[r²SCAN] SnGe₂N₄ in P2₁/m: formation energy = 0.0 eV/atom